Calculated properties

With r2SCAN+rVV10, we obtain for a substrate-free HfO2 film with a thickness of 12 cation layers, cut parallel to the (011) plane of the polar Pca21 crystal (polar axis c, with 3 H2O taken up on each face and 1 × (H⁺ taken off on the positive face and H⁺ added on the negative face) per 37 Å² cell) (remark: not checked against measurements) a polar displacement in the film's middle as a share of the bulk's (along the bulk's direction) of 104 %, a polar displacement of the cations relative to the anions in the film's middle (in-plane magnitude) of 0.203 Å and a polar displacement of the cations relative to the anions in the film's middle (toward the positive face) of 0.219 Å.